With r2SCAN on r2SCAN+rVV10 geometries, we obtain for a surface Ti atom (bonded to 5 O, and to Cl of the adsorbate; 0.7 Å below the adsorbate-free surface's top heavy atom; one of 2 alike) beside intact adsorbed TaCl5 on pristine anatase TiO2(101) (surface coverage 0.86 nm⁻²) a ground-state partial charge on Ti from Bader analysis of 2.28 e.